First-principles data

RPBE gives Re3B in Cmcm (remark: not checked against measurements; the lattice has imaginary phonons at 295 K in one or more functionals) a resistivity–mean free path product for transport along a, constant-λ approximation of 7.40 ×10⁻¹⁶ Ω m², a ρλ along the b axis at constant λ of 15.3 ×10⁻¹⁶ Ω m², a ρ₀λ product along c (constant mean free path approximation) of 8.58 ×10⁻¹⁶ Ω m² and a ρλ averaged over directions at constant λ of 9.46 ×10⁻¹⁶ Ω m².
PBEsol predicts that the step running along the [001] direction on the (110) facet of Ta (elemental tantalum) in Im-3m (unreconstructed monolayer-high step modeled by a (310) vicinal slab with 4.6 Å terraces, at the Ta site having 8 neighbors within a radius of 3.41 Å) has a z − z_bulk (z along the outward normal of the vicinal surface) of -0.23 angstrom, an average bond length change relative to bulk of -3.4 % and a mean energy of the filled d states (EF set to zero) of -1.54 eV.
r2SCAN predicts that ZrO2 (polar orthorhombic, No. 29) doped with Al and Ta on 12.5% and 12.5% of the cation sites respectively (at zero stress, single quasirandom Zr24Al4Ta4O64 supercell without domain walls, tensor axes: 1 long axis, 3 along P (P = 0 in fluorite)) (remark: not checked against measurements) has a d33,f piezo coefficient of a clamped thin film (c-axis direction) of -6.30 pm/V.
LC-ωPBE-D3(BJ)/SMD//B3LYP-D4 gives the aqueous cleavage of the Si-O bond of Si(CH3)(OH)2-OSiH3 (a cluster model of a low-k organosilicate) by water (helped by HF) (3 further explicit waters, etchant at 1 mol/L, direct path with no adduct) (remark: this method missed its lab check; the change with temperature is unreliable) a log₁₀(k_TST/s⁻¹) per bond (80 °C, [etchant] = 1 M) of -2.9.
r²SCAN+rVV10 gives the reaction SiMe3Cl → SiMe3* + Cl* (SiMe3Cl = chlorotrimethylsilane) on clean copper (111) surface (supercell area of 0.88 nm²) a Bader partial charge on the reacting Cu atom in the transition-state structure of -0.01 e, a Bader partial charge on the reacting Si atom in the transition-state structure of 2.65 e and a Bader partial charge on the reacting Cl atom in the transition-state structure of -0.65 e.
ωB97M-V/C-PCM//B3LYP-D4 gives the aqueous cleavage of the Si-C bond of Si(OH)3-CH2CH2SiH3 (a cluster model of SiC or SiCO) by OH⁻ (3 further explicit waters, etchant at 1 mol/L, associative path) (remark: this method missed its lab check) an overall free-energy barrier ΔG‡ (25 °C, largest climb from the reactants or any earlier minimum) of 135.7 kJ mol⁻¹ and a log₁₀(k_TST/s⁻¹) per bond (25 °C, [etchant] = 1 M) of -11.0.
LAK on r²SCAN geometries gives an O atom (bonded to 1 Ga and 3 Zn; 3.09 Å from the defect) at an O vacancy (charge +2; the missing O was bonded to 1 In, 1 Ga and 2 Zn; nearest metals Ga at 2.0 Å, Zn at 2.1 Å, Zn at 2.6 Å, In at 2.7 Å and Zn at 3.2 Å) in amorphous In-Ga-Zn oxide (In:Ga:Zn = 1:1:4) (remark: such values missed their lab check; a learned potential made the glass; includes a lasting rearrangement of the glass) a NQCC C_Q for ¹⁷O of -2.55 MHz.
r²SCAN+rVV10 gives an N atom (in C6H18N3O3Sn; bonded to 2 C and Sn; accepting an H bond from O; one of 3 alike) of the adsorbed product of the step O-Sn(NMe2)3* + O3 → O-Sn(NMe2)2(NMeCH2-OOOH)* (earlier: Sn(NMe2)4 binds at O-H and loses NMe2 as HNMe2) on (101)-oriented α-cristobalite SiO2 with a single-silanol surface concentration of 4.9 × 10¹⁴ cm⁻² (θ = 0.61 nm⁻²) (remark: the product may have lower forms) a minimum bond distance r_min(N–C) of 1.46 angstrom, a longest N–C bond length of 1.47 angstrom, a bond distance R(N–Sn) of 2.05 angstrom, a hydrogen-bond distance to the H of the donor O–H group of 1.66 angstrom and a height h above the top non-H atom of the adsorbate-free slab of 1.9 angstrom.
B2GP-PLYP-D3(BJ)//ωB97X-D3(BJ) gives the gas-phase dissociative ionization e⁻ + i-Si4H10 → Si(SiH3)3 + H⁺ + 2 e⁻ (remark: not checked against measurements) a 0 K thermochemical limit for the reaction of 17.06 eV.
r2SCAN predicts that interstitial S at the 30° Shockley partial in Si in Fd-3m (Burgers vector 1/6⟨112⟩, line along ⟨110⟩, glide plane (111), core structure: glide set, with its core atoms paired along the line, one defect per 15.4 Å of line) (remark: this method missed its lab check) has a defect–dislocation binding energy at EF = EV + 0.14 eV, positive for attraction of 1.82 eV and a defect–dislocation binding energy at EF = EV + 0.73 eV, positive for attraction of 1.82 eV.
HSE06 gives the Al(Zr) defect in ordered Hf0.5Zr0.5O2 in Pc (polar orthorhombic phase, Hf and Zr in alternate (001) planes, charge +1, spin 1, about C1 symmetry, nucleus: Zr with 7 O at 2.00 to 2.51 Å, 2.51 Å from the atom with the most spin) (remark: a lower, rearranged state exists; the isotropic part is numerically unsure by about 3 MHz; the isotropic part lacks core polarization) an a_iso(⁹¹Zr) of 2.27 MHz.
RPBE//rev-vdW-DF2 gives the reaction CH3C(CH3)N* + O* → CH3C(CH2)N* + OH* on Mo(111) (remark: not checked against measurements) a reaction energy for separately adsorbed reactants and products of 0.01 eV.
HSE06 on r²SCAN geometries predicts that a Zn atom (bonded to 4 O; 3.58 Å from the defect) at an O vacancy (charge 0; the missing O was bonded to 2 In and 1 Ga; nearest metals Ga at 1.5 Å, In at 1.8 Å, In at 2.5 Å, Ga at 3.4 Å and Zn at 3.5 Å) in amorphous oxide with a metal composition of In:Ga:Zn = 3:1:2 (remark: such values missed their lab check; a learned potential made the glass; the sign means little, as η is near 1) has a C_Q(⁶⁷Zn) of 19.0 MHz.
HSE06 predicts that the O(i) defect in rutile tin(IV) oxide in P4_2/mnm (charge +1, spin 1/2, about C1 symmetry, nucleus: O with 3 Sn at 2.05 to 2.11 Å, 2.63 Å from the atom with the most spin) has a ¹⁷O A-tensor eigenvalue of smallest magnitude of -2.09 MHz, a principal component of A(¹⁷O) with the second-largest magnitude of -2.20 MHz, a largest-magnitude principal value of the ¹⁷O hyperfine tensor of -10.2 MHz and a core spin-polarisation contribution to A_iso(¹⁷O) of 1.95 MHz.
HISS predicts that a Ga dangling bond (backed by two As and one O) near the interface of Al2O3 on Ga-terminated GaAs(001) (0.8 Å into the GaAs from interface 1, the upper cation-terminated (001) face of GaAs against Al2O3, total charge +1, reaction: Ga-H + H in a bond of the channel → bare Ga + H2) (remark: one path at one site in one model; the bonds that change differ from those named; not checked against measurements) has a reverse energy barrier of 1.26 eV.
LDA on rescaled PBEsol geometries predicts that the (112) surface of TiN in Fm-3m (unreconstructed, vicinal to N-ended (111), second lowest-energy edge termination in PBEsol at midway chemical potentials, whose least coordinated atom is Ti with 3 neighbours, with 1.3 fewer N atoms per period than the crystal and its terraces would have) (remark: not checked against measurements) has a work function of 4.10 eV. As measured, TiN (Fm-3m) has a work function of 4.7 eV.